Simulation summary

* ScTi2Si2 in P4/mbm: r2SCAN meta-GGA phonon-limited in-plane resistivity ρ_ab at 300 K 84.85 μΩ-cm, ρ_ph(300 K) along c 38.43 μΩ-cm, λ 0.469, electron mean free path at 300 K 2.306 nm
* ZrPd2Au in I4/mmm, No. 139: r2SCAN meta-GGA phonon-limited in-plane resistivity ρ_ab at 300 K 9.596 μΩ-cm, ρ_ph(300 K) along c 11.33 μΩ-cm, λ 0.173, electron mean free path at 300 K 16.03 nm
* Ti2GeC in R-3m, No. 166: DFT (PBEsol) phonon-limited in-plane resistivity ρ_ab at 300 K 22.51 μΩ-cm, ρ_ph(300 K) along c 37.19 μΩ-cm, λ 0.443, electron mean free path at 300 K 5.165 nm [observed: Ti2GeC (211 MAX phase, P63/mmc): resistivity = 30 μΩ cm (300 K)]
* Zr2BTe in P63/mmc, No. 194: r2SCAN meta-GGA phonon-limited in-plane resistivity ρ_ab at 300 K 33.02 μΩ-cm, ρ_ph(300 K) along c 47.60 μΩ-cm, λ 0.488, electron mean free path at 300 K 4.652 nm
* TiNbC2 in R-3m, No. 166: r2SCAN meta-GGA phonon-limited in-plane resistivity ρ_ab at 300 K 19.59 μΩ-cm, ρ_ph(300 K) along c 18.60 μΩ-cm, λ 0.585, electron mean free path at 300 K 5.372 nm
* IrPdNi2Ge2 in P4mm, No. 99: r2SCAN meta-GGA phonon-limited in-plane resistivity ρ_ab at 300 K 35.84 μΩ-cm, ρ_ph(300 K) along c 37.37 μΩ-cm, λ 0.357, electron mean free path at 300 K 4.954 nm
* SrRuIrSi2 in I-4m2, No. 119: r2SCAN meta-GGA phonon-limited in-plane resistivity ρ_ab at 300 K 27.04 μΩ-cm, ρ_ph(300 K) along c 15.44 μΩ-cm, λ 0.303, electron mean free path at 300 K 8.182 nm
* lanthanum disilicide (LaSi2) in P6/mmm, No. 191: DFT (PBEsol) phonon-limited in-plane resistivity ρ_ab at 300 K 23.69 μΩ-cm, ρ_ph(300 K) along c 48.73 μΩ-cm, λ 0.987, electron mean free path at 300 K 3.317 nm [observed: LaSi2 (I41/amd): resistivity = 236 μΩ cm (293 K); LaSi2 (tetragonal, I41/amd): resistivity = 236 μΩ cm]